Computed values

compound & space group & system & theory & remark & result \\
\hline
dried amorphous SiO2, with strained, exposed Si and 1.4 free OH per nm² & - & C atom (in C2H4O; bonded to 3 H and C) of reacted MeCHO (inserted into a surface Si-O bond), coverage 0.69 per nm² & PBEsol ΔSCF on r2SCAN+rVV10 geometries & not checked against measurements; one small patch, and a learned potential made the glass; the surface is metastable, as it has a lower form; other products may be lower & core-level C 1s binding-energy shift (relative to C bonded to 3 H and C in gaseous MeCHO) -1.07 eV \\
ZrO₂(1̄11) (monoclinic, hydroxylated, bridging OH at 4.5 nm⁻²) & - & C atom (in C4H10O3P; bonded to 2 H and 2 C; one of 2 alike) of reacted BuPO3H2 (split into C4H10O3P (on Zr) and H (on O)), coverage 0.75 per nm² & HSE06 ΔSCF on r2SCAN+rVV10 geometries & not checked against measurements; other products may be lower & core-level C 1s binding-energy shift (relative to C bonded to 2 H and 2 C in gaseous BuPO3H2, 1.52 and 1.52 Å from its heavy neighbours) -0.77 eV \\
clean (110) surface of RuAl & - & C atom (bonded to 2 H, N and C; one of 2 alike) of intact adsorbed HNEt2, coverage 1.00 per nm² & PBEsol ΔSCF on r2SCAN+rVV10 geometries & not checked against measurements; the hole is probably overscreened in this small cell & core-level C 1s binding-energy shift (relative to C bonded to 2 H, N and C in gaseous HNEt2, after adding the adsorbate-free surface's work function) -0.31 eV \\
uncovered (110) face of tungsten & - & C atom (in CO; bonded to O, and to 4 W of the surface) of reacted CO2 (split into CO (on W) and O (on W)), coverage 0.88 per nm² & RPBE ΔSCF on r2SCAN+rVV10 geometries & not checked against measurements; other products may be lower & core-level C 1s binding-energy shift (relative to C bonded to 2 O in gaseous CO2, after adding the adsorbate-free surface's work function) -7.78 eV \\
hydroxylated (1̄11) surface of monoclinic HfO₂ with 2.3 terminal and 2.3 bridging OH groups per nm² & - & C atom (in C7H9Ru; bonded to 3 C and Ru) of the adsorbed product of the step O-H* + Ru(EtCp)2 → O-Ru(EtCp)* + EtCpH, coverage 0.76 per nm² & PBEsol ΔSCF on r2SCAN+rVV10 geometries & not checked against measurements; the product may have lower forms & core-level C 1s binding-energy shift (relative to C bonded to 3 C and Ru in gaseous Ru(EtCp)2) 0.14 eV \\
uncovered (0001) face of cobalt & - & C atom (in C6H18N3Si; bonded to 3 H and N; one of 6 alike) of reacted SiH(NMe2)3 (split into C6H18N3Si (on Co) and H (on Co)), coverage 1.19 per nm² & PBEsol ΔSCF on r2SCAN+rVV10 geometries & not checked against measurements; other products may be lower; the hole is probably overscreened in this small cell; a charge-transfer final state, so the main line may lie higher & core-level C 1s binding-energy shift (relative to C bonded to 3 H and N in gaseous SiH(NMe2)3, after adding the adsorbate-free surface's work function) 0.22 eV \\
0.5 ML O(3-fold hollow)/Mo(110)-(2×1) & - & C atom (in CO; bonded to O, and to 2 Mo of the surface) of reacted Mo(CO)6 (split into C5MoO5 (on Mo and O) and CO (on Mo)), coverage 0.89 per nm² & PBEsol ΔSCF on r2SCAN+rVV10 geometries & not checked against measurements; other products may be lower & core-level C 1s binding-energy shift (relative to C bonded to O and Mo in gaseous hexacarbonylmolybdenum, after adding the adsorbate-free surface's work function) -2.93 eV \\
(2×2)-O/Ru(0001) (0.25 ML, hcp hollow) & - & C atom (in C2H5; bonded to 3 H and C) of reacted GaEt3 (split into C4H10Ga (on Ru) and C2H5 (on Ru)), coverage 0.99 per nm² & PBEsol ΔSCF on r2SCAN+rVV10 geometries & not checked against measurements; other products may be lower & core-level C 1s binding-energy shift (relative to C bonded to 3 H and C in gaseous GaEt3, after adding the adsorbate-free surface's work function) -1.29 eV \\
clean C54-TiSi₂(001) & - & C atom (bonded to 2 C and O, and to Si of the surface) of intact adsorbed acetylacetone (enol), coverage 0.64 per nm² & r2SCAN ΔSCF on r2SCAN+rVV10 geometries & not checked against measurements; the thin slab distorts; the surface is metastable, as it has a lower form & core-level C 1s binding-energy shift (relative to C bonded to O and 2 C in gaseous Hacac, 1.31, 1.38 and 1.49 Å from its heavy neighbours, after adding the adsorbate-free surface's work function) -3.00 eV; initial-state part of the C 1s shift (relative to C bonded to O and 2 C in gaseous Hacac, 1.31, 1.38 and 1.49 Å from its heavy neighbours, after adding the adsorbate-free surface's work function) -0.41 eV; final-state (screening) part of the C 1s shift (relative to C bonded to O and 2 C in gaseous Hacac, 1.31, 1.38 and 1.49 Å from its heavy neighbours, after adding the adsorbate-free surface's work function) -2.59 eV \\
amorphous Al2O3 with 7.2 OH per nm² & - & C atom (bonded to 3 H and C) of intact adsorbed MeCHO, coverage 0.90 per nm² & HSE06 ΔSCF on r2SCAN+rVV10 geometries & not checked against measurements; one small patch, and a learned potential made the glass; the surface is metastable, as it has a lower form; at best metastable, as a reacted form is lower; less sure, as electrons probably drifted into a level that the hole pulls down & core-level C 1s binding-energy shift (relative to C bonded to 3 H and C in gaseous MeCHO) 0.13 eV \\
clean (010) face of orthorhombic NiSi (Pnma, shortest axis b) & - & C atom (bonded to H and 2 C, and to Si of the surface) of intact adsorbed CoCp(CO)2, coverage 0.89 per nm² & RPBE ΔSCF on r2SCAN+rVV10 geometries & not checked against measurements; the thin slab distorts; the surface is metastable, as it has a lower form; partly dissociated, with a bond stretched by over 18%; a bond of the surface opens & core-level C 1s binding-energy shift (relative to C bonded to H, 2 C and Co in gaseous CoCp(CO)2, after adding the adsorbate-free surface's work function) -2.00 eV \\
bare TiN(100) & - & C atom (bonded to 3 H and C; one of 3 alike) of intact adsorbed AlEt3, coverage 0.86 per nm² & PBEsol ΔSCF on r2SCAN+rVV10 geometries & not checked against measurements; the hole is probably overscreened in this small cell & core-level C 1s binding-energy shift (relative to C bonded to 3 H and C in gaseous AlEt3, after adding the adsorbate-free surface's work function) -1.94 eV \\
bare Cu(111) & - & C atom (bonded to 3 H and P; one of 3 alike) of intact adsorbed PMe3, coverage 1.14 per nm² & RPBE ΔSCF on r2SCAN+rVV10 geometries & not checked against measurements; the hole is probably overscreened in this small cell & core-level C 1s binding-energy shift (relative to C bonded to 3 H and P in gaseous PMe3, after adding the adsorbate-free surface's work function) -0.70 eV \\
Ir(111)-(2×2) with 0.25 ML of O in fcc sites & - & C atom (bonded to F, and to O and Ir of the surface) of intact adsorbed CF, coverage 0.98 per nm² & r2SCAN ΔSCF on r2SCAN+rVV10 geometries & not checked against measurements; at best metastable, as a reacted form is lower; a bond of the surface opens & core-level C 1s binding-energy shift (relative to C bonded to 4 H in gaseous CH4, after adding the adsorbate-free surface's work function) 2.06 eV; initial-state part of the C 1s shift (relative to C bonded to 4 H in gaseous CH4, after adding the adsorbate-free surface's work function) 6.24 eV; final-state (screening) part of the C 1s shift (relative to C bonded to 4 H in gaseous CH4, after adding the adsorbate-free surface's work function) -4.18 eV \\
MgO(111) (hydroxylated, bridging OH: 13.1 nm⁻²) & - & C atom (in C3H9Si; bonded to 3 H and Si; one of 3 alike) of the adsorbed product of the step O-H* + SiMe3(NMe2) → O-SiMe3* + HNMe2, coverage 1.09 per nm² & PBEsol ΔSCF on r2SCAN+rVV10 geometries & not checked against measurements; the product may have lower forms & core-level C 1s binding-energy shift (relative to C bonded to 3 H and Si in gaseous SiMe3(NMe2)) -1.79 eV \\
clean Ge(100)-p(2×2) surface with asymmetric dimers & - & C atom (in CH3; bonded to 3 H, and to Ge of the surface) of reacted AlMe2Cl (split into CH3AlCl (on Ge) and CH3 (on Ge)), coverage 0.78 per nm² & HSE06 ΔSCF on r2SCAN+rVV10 geometries & not checked against measurements; other products may be lower & core-level C 1s binding-energy shift (relative to C bonded to 3 H and Al in gaseous AlMe2Cl) -1.53 eV \\
SiO₂ layer on the 4H-SiC(112̄0) surface & - & C atom (bonded to 1 C at 1.47 Å and 3 Si at 1.79 to 1.82 Å; bonded to the added C; 7.3 Å into the 4H-SiC from the interface) at interstitial C (charge -2; 6.5 Å into the 4H-SiC from the interface) in a stack & r2SCAN ΔSCF on HSE06 geometries & atoms' shifts narrowly missed their lab check; one small model of the interface & core-level C 1s binding-energy shift (relative to the same atom without the defect) -1.77 eV \\
a-Si₃N₄ with 4.3 NH₂/nm² and 4.3 NH/nm² & - & C atom (in C4H8O; bonded to 3 H and C) of reacted butanal (inserted into a surface Si-N bond), coverage 0.86 per nm² & HSE06 ΔSCF on r2SCAN+rVV10 geometries & not checked against measurements; one small patch, and a learned potential made the glass; the surface is metastable, as it has a lower form; other products may be lower & core-level C 1s binding-energy shift (relative to C bonded to 3 H and C in gaseous butanal) -1.23 eV \\
uncovered (111) face of rhodium & - & C atom (in C2H6NSi; bonded to 3 H and N; one of 2 alike) of reacted SiH3(NMe2) (split into C2H6NSi (on Rh) and 3 × H (on Rh)), coverage 1.01 per nm² & RPBE ΔSCF on r2SCAN+rVV10 geometries & not checked against measurements; other products may be lower; the hole is probably overscreened in this small cell; a charge-transfer final state, so the main line may lie higher & core-level C 1s binding-energy shift (relative to C bonded to 3 H and N in gaseous SiH3(NMe2), after adding the adsorbate-free surface's work function) -0.65 eV \\
H/Si(100)-(2×1) (1 ML, one H per dimer atom) & - & C atom (in CH3; bonded to 3 H, and to Si of the surface) of reacted CH2 (turned into CH3 (with H from the slab, on Si)), coverage 0.85 per nm² & PBEsol ΔSCF on r2SCAN+rVV10 geometries & not checked against measurements; other products may be lower & core-level C 1s binding-energy shift (relative to C bonded to 4 H in gaseous CH4) -2.06 eV \\
bare AlN(10-10) & - & C atom (bonded to 3 H and Al; one of 2 alike) of intact adsorbed AlMe3, coverage 1.08 per nm² & HSE06 ΔSCF on r2SCAN+rVV10 geometries & not checked against measurements; at best metastable, as a reacted form is lower & core-level C 1s binding-energy shift (relative to C bonded to 3 H and Al in gaseous AlMe3) -1.55 eV \\
4H-SiC & P6₃mc & hydrogen-vacancy pair (Hᵢ–V_Si), 4H polytype, charge -3, on the Si site with 4 C at 1.88 to 1.89 Å, atom: C with 1 H at 1.10 Å and 3 Si at 1.85 to 1.87 Å, 1.1 Å from the defect & HSE06 ΔSCF on r2SCAN geometries & such values missed their lab check; it made C-H's shift too negative & core-level C 1s binding-energy shift (relative to the same site in the perfect crystal) -1.39 eV; core-level C 1s binding-energy shift (relative to the mean over C's sites in the perfect crystal) -1.41 eV \\
bare cubic TaN(100), distorted & - & C atom (bonded to H and 2 O, and to N of the surface) of intact adsorbed HCOOH, coverage 0.65 per nm² & RPBE ΔSCF on r2SCAN+rVV10 geometries & not checked against measurements; the thin slab distorts; the surface is metastable, as it has a lower form; the slab is probably too thin, so it may be 0.4 eV off; at best metastable, as a reacted form is lower & core-level C 1s binding-energy shift (relative to C bonded to H and 2 O in gaseous HCOOH, after adding the adsorbate-free surface's work function) -3.68 eV \\
clean (110) surface of NiAl & - & C atom (bonded to H and 2 C; one of 5 alike) of intact adsorbed aniline, coverage 1.08 per nm² & PBEsol ΔSCF on r2SCAN+rVV10 geometries & not checked against measurements & core-level C 1s binding-energy shift (relative to C bonded to H and 2 C in gaseous aniline, 1.39 and 1.39 Å from its heavy neighbours, after adding the adsorbate-free surface's work function) -0.64 eV \\
clean amorphous InGaZnO₄ & - & C atom (bonded to 2 H and C, and to O of the surface) of intact adsorbed C2H4, coverage 0.86 per nm² & HSE06 ΔSCF on r2SCAN+rVV10 geometries & not checked against measurements; one small patch, and a learned potential made the glass; a bond of the surface opens & core-level C 1s binding-energy shift (relative to C bonded to 2 H and C in gaseous C2H4) 0.79 eV \\
uncovered (111) face of CoSi₂ with a terminal silicon–cobalt–silicon trilayer & - & C atom (bonded to 3 H and C; one of 2 alike) of intact adsorbed AlMe2(OiPr), coverage 0.91 per nm² & PBEsol ΔSCF on r2SCAN+rVV10 geometries & not checked against measurements; at best metastable, as a reacted form is lower & core-level C 1s binding-energy shift (relative to C bonded to 3 H and C in gaseous AlMe2(OiPr), after adding the adsorbate-free surface's work function) -0.46 eV \\